Formula & Case & Theory & Remark & E$_{B}$ of occupied level 7 (numbered from the HOMO, degenerate levels grouped) [eV] & E$_{B}$ of occupied level 8 (numbered from the HOMO, degenerate levels grouped) [eV] & E$_{B}$ of occupied level 9 (numbered from the HOMO, degenerate levels grouped) [eV] & E$_{B}$ of occupied level 10 (numbered from the HOMO, degenerate levels grouped) [eV] \\
\hline
gaseous TaOCl3 & name: trichlorooxotantalum & G0W0@ωB97X-D3(BJ)//ωB97X-D3(BJ) & not checked against measurements & 14.3 & 14.7 & 25.4 & 28.2 \\